Computed values

According to r2SCAN, an InLiO6Si2 pyroxene(001) slab (10.1 Å film) has a mean distance to the nearest neighbour of 1.682 Å, a distance between the film's outermost nuclei of 9.223 Å and a shortest distance between two atoms of 1.561 Å.
At the PBEsol level, a (001) film of LaIrGe (about 10 Å thick (on the ordered crystal's own axes), with Sc for the outermost La) shows a mean distance to the nearest neighbour of 2.510 Å, a height between the outermost atoms of 8.258 Å and a distance from a replaced site to the nearest atom of the rest of the film of 2.626 Å.
According to r2SCAN, the (101) surface of NiAuSn4 (P4/mmm) (11.2 Å film) has a mean distance to the nearest neighbour of 2.709 Å, a distance between the film's outermost nuclei of 9.491 Å and a shortest distance between two atoms of 2.597 Å.
According to r2SCAN, a BaIn2Mg2Sr2(11-20) slab (R-3m, No. 166) (13.0 Å film) has a mean distance to the nearest neighbour of 3.151 Å, a distance between the film's outermost nuclei of 10.94 Å and a shortest distance between two atoms of 2.912 Å.
According to HSE06, a BBaF5(100) slab (Pmn2_1, No. 31) (5.0 Å film) has a mean distance to the nearest neighbour of 1.730 Å, a distance between the film's outermost nuclei of 4.456 Å and a shortest distance between two atoms of 1.380 Å.
According to r2SCAN, an Ag3Au2Pd2(001) slab (C2/m, No. 12) (12.5 Å film) has a mean distance to the nearest neighbour of 2.808 Å, a distance between the film's outermost nuclei of 11.51 Å and a shortest distance between two atoms of 2.766 Å.
According to HSE06, an Al2Ga3InN6(10-10) slab (P31m, No. 157) (9.6 Å film) has a mean distance to the nearest neighbour of 1.880 Å, a distance between the film's outermost nuclei of 8.399 Å and a shortest distance between two atoms of 1.777 Å.
According to PBEsol, a (100) film of Ag4In5 (about 10 Å thick, with Au for the outermost In) (remark: doubtful: the cells may differ in a second way, such as a distortion that only some of them made, so their differences needn't come from the stated change) has a mean distance to the nearest neighbour of 2.812 Å, a height between the outermost atoms of 7.894 Å and a distance from a replaced site to the nearest atom of the rest of the film of 2.764 Å.
At the HSE06 level, a HfO6ScTa(100) slab (P4_2nm, No. 102) (7.2 Å film) shows a mean distance to the nearest neighbour of 1.949 Å, a distance between the film's outermost nuclei of 6.829 Å and a shortest distance between two atoms of 1.853 Å.
At the r2SCAN level, the (001) surface of SrIrO4 (C2/c) (10.2 Å film) shows a mean distance to the nearest neighbour of 1.958 Å, a distance between the film's outermost nuclei of 10.12 Å and a shortest distance between two atoms of 1.733 Å.
According to r2SCAN, a CaIn2LaRh4(11-20) slab (P-6m2, No. 187) (11.3 Å film) has a mean distance to the nearest neighbour of 2.681 Å, a distance between the film's outermost nuclei of 9.719 Å and a shortest distance between two atoms of 2.456 Å.
According to r2SCAN, an Au4Ti(101) slab (I4/m, No. 87) (6.7 Å film) has a mean distance to the nearest neighbour of 2.690 Å, a distance between the film's outermost nuclei of 6.201 Å and a shortest distance between two atoms of 2.635 Å.
According to r2SCAN, a Bi2Se2Te(100) slab (Immm, No. 71) (8.5 Å film) has a mean distance to the nearest neighbour of 2.708 Å, a distance between the film's outermost nuclei of 7.099 Å and a shortest distance between two atoms of 2.626 Å.
At the PBEsol level, a Ba2Bi3O2Sr4(101) slab (I4/mmm, No. 139) (9.9 Å film) shows a mean distance to the nearest neighbour of 2.750 Å, a distance between the film's outermost nuclei of 9.011 Å and a shortest distance between two atoms of 2.432 Å.
According to HSE06, an ordered Mg0.5Cd0.5S0.75Te0.25(11-20) slab (P3m1, No. 156) (4.2 Å film) has a mean distance to the nearest neighbour of 2.450 Å, a distance between the film's outermost nuclei of 3.266 Å and a shortest distance between two atoms of 2.364 Å.
According to HSE06, the (11-20) surface of RbMgSbBr6 (P312) (14.1 Å film) has a mean distance to the nearest neighbour of 2.688 Å, a distance between the film's outermost nuclei of 13.98 Å and a shortest distance between two atoms of 2.427 Å.